Computed values

(010) monoclinic Mg3Zn3S5Se surface (Cm, no. 8), thickness t = 5.9 Å
functional: HSE12
ionization potential: 6.78 eV

(001) orthorhombic intermetallic TiNb5Mo6 surface (Immm, no. 71), thickness t = 13.5 Å
functional: HISS
work function: 4.75 eV

Ti4CO (I41md), (110) surface, 4.9 Å film
functional: SOGGA
remark: doubtful: it includes the strain energy of another functional's geometry
surface energy: 2.90 J/m2

orthorhombic intermetallic Ag4Cu3Pd3 (Cmmm, no. 65)
functional: r²SCAN
density of states within about 0.4 eV of the Fermi level: 0.307 states/eV per atom